We ran PBEsol on Pb incorporated on the Nb sublattice in HfNb2Mo8 in C2/m (25% Pb-doped) and found that its DOS near EF (about ±0.4 eV) is 0.655 states/eV per atom.
We ran LAK on Bi incorporated on the Y sublattice (next to 6 Se) in ordered YSe0.75S0.25 in Pm-3m (1 of 16 replaced) (remark: doubtful: the average over energy may be far from the value at the Fermi level itself, and can even change the other way) and found that its DOS near EF (about ±0.4 eV) is 0.456 states/eV per atom.
When a neutral missing Hf atom (site 1 of 2) in CaHf4S8 in R-3m (26-atom simulation cell, with respect to the elemental phases) is calculated with PBEsol, the E_f is 5.06 eV.
When Au incorporated on the Ag sublattice (next to 6 Ag and 6 Co) in Co5Ag3 in P1 (1 of 12 replaced) is calculated with optPBE-vdW, the DOS near EF (about ±0.4 eV) is 1.127 states/eV per atom, the spin polarization P close to the Fermi level is -72.73 %, the total spin magnetic moment of the cell is 32.93 μB and the largest local magnetic moment (spin contribution) is 1.687 μB.
We ran SCAN on SnGe2Se2Te in Cmc21 (remark: doubtful: it includes the strain energy of another functional's geometry) and found that its formation energy is -0.15 eV per atom.
We ran PBEsol on Fe4Ni5PtCu2 in I4/mmm and found that its DOS near EF (about ±0.4 eV) is 0.942 states/eV per atom, its spin polarization P close to the Fermi level is -27.38 %, its largest local magnetic moment (spin contribution) is 2.597 μB and its mixing enthalpy with respect to P4/mmm Fe2Ni3Cu and P4/mmm Fe2Pt3Cu is 2.113 meV per atom.
When TaMnNiRh5 in Pmmm is calculated with r2SCAN+rVV10 (remark: doubtful: it includes the strain energy of another functional's geometry), the formation energy is -0.40 eV per atom.
When Co3Pd in P4/mmm is calculated with PBEsol+DMFT, the maximum dynamically screened moment of a d shell in the paramagnetic state is 1.312 μB and the highest instantaneous on-site magnetic moment of the d electrons is 1.787 μB.
We ran HSE06+D3 on a 2D slab of PdSe6I2 in P-1 (3-layer) and found that its cleavage energy Ecl is 0.24 J m⁻².
When BaMgBiH(11-20) surface in P3m1 (12.0 Å thick) is calculated with SCAN, the electron affinity is 2.85 eV.
When Ge substituting for C in SrMgC2O6 in R-3 (1 in 8) is calculated with optB88-vdW, the calculated largest energy gap near the Fermi level is 4.070 eV and the calculated energy gap between occupied and unoccupied states is 4.070 eV.
We ran r2SCAN on the (110) surface of Mg5Rh4Pt in P4/mmm (6.6 Å film) and found that its DOS near EF (about ±0.2 eV) is 0.764 states/eV per atom.
When a neutral Te-on-Nb antisite defect in ZrNbTe4 in C2/m (36-atom simulation cell, with respect to the elemental phases) is calculated with MACE-MPA-0 (machine-learned potential) (remark: doubtful: it includes the strain energy of another functional's geometry), the E_f is 1.77 eV.
When Hf2Pt2InSb in I-42d is calculated with r2SCAN, the directionally averaged hole effective mass (harmonic mean) is 0.392 m_0, the Voigt–Reuss–Hill shear modulus is 68.70 GPa, the Young's modulus (Voigt–Reuss–Hill average) is 178.9 GPa, the elastic stiffness coefficient c11 is 228.2 GPa, the elastic stiffness coefficient c12 is 112.2 GPa and the elastic stiffness coefficient c13 is 111.8 GPa.
When Au incorporated on the Ag sublattice (site 1 of 2) in PtAg3 in I4/mmm (1 of 24 replaced) is calculated with r2SCAN, the lattice parameter a is 4.075 Å, the cell parameter along the c axis is 8.018 Å, the average distance from the impurity site to the 12 nearest atoms is 2.868 Å and the relative change in volume per atom is 0.055 %.
We ran PBEsol on Hf2PtSi3 in Fmmm and found that its calculated electronic band gap is 0.00 eV.
When CuInSTe(010) surface in Cc (4.1 Å thick) is calculated with PBEsol, the surface formation energy is 0.34 J m⁻².
We ran PET-OMAD-S (machine-learned potential) on CaPdAgZn(11-20) surface in R3m (6.6 Å thick) and found that its surface formation energy is 0.97 J m⁻².
When Ti4C2AsP(11-20) surface in P-6m2 (4.7 Å thick) is calculated with r2SCAN+SOC, the surface formation energy is 2.28 J m⁻².
We ran PBEsol on La7Ir2Te2 in Imm2 and found that its DOS near EF (about ±0.4 eV) is 1.042 states/eV per atom.
When a neutral As interstitial in Sr2As in I4/mmm (30-atom cell) is calculated with MS1 (remark: doubtful), the total spin magnetic moment of the cell is 0.074 μB and the largest local magnetic moment (spin contribution) is 0.003 μB.
We ran vdW-DF3-opt1 on RhPdZnGa(110) surface in F-43m (4.2 Å thick) and found that its DOS near EF (about ±0.2 eV) is 0.417 states/eV per atom.
When ordered HfTa0.5Nb1.5C3 in P-3m1 is calculated with r2SCAN+SOC, the DOS near EF (about ±0.4 eV) is 0.295 states/eV per atom.
When a 2D slab of Al2Si2P3Br3 in P31m (4-layer) is calculated with r2SCAN (remark: doubtful), the E_vac − E_VBM is 6.37 eV.